First-principles data

an O vacancy in amorphous InGaZnO4 of low density (5.53 g/cm³), 168-atom sample no. 7, Fermi level at the conduction band minimum, against ½O2 by HISS (remark: a learned potential made the glass; not checked against measurements; the highest saddle's energy is only estimated) => formation plus migration energy for long-range diffusion, from the lowest-energy site, charge state +2 5.15 eV